| Formula | Case | Functional | Remark | Gallium-71 quadrupolar coupling C_Q [MHz] |
|---|---|---|---|---|
| reduced-density amorphous InGaZnO4 (ρ = 4.75 g cm⁻³) | Ga atom (bonded to 4 O at 1.83 to 1.86 Å) (the higher in coupling of 2 such), defect-free quenched configuration #8 | LAK on r2SCAN geometries | such values missed their lab check; a learned potential made the glass | -7.1 |